At the PW6B95-D3(BJ)//ωB97X-D3(BJ) level, the reactant complex of the gas-phase oxidative addition Rh(hfac)(CO)2 + N2H4 → Rh(hfac)(NH2)2(CO)2 (singlet; hfac: hexafluoroacetylacetonate) (remark: not checked against measurements) shows a H − H(separated reactants) at 298 K of -27.6 kJ mol⁻¹.